Ga₅P₂As₃ in Imm2 by PET-OMat-S+D3(BJ) (machine-learned potential) (remark: without LO-TO splitting) → highest Γ-point phonon frequency 367 cm^-1
AgAuY₂ in Amm2 by PET-OMat-S (machine-learned potential) (remark: without LO-TO splitting) → highest Γ-point phonon frequency 150 cm^-1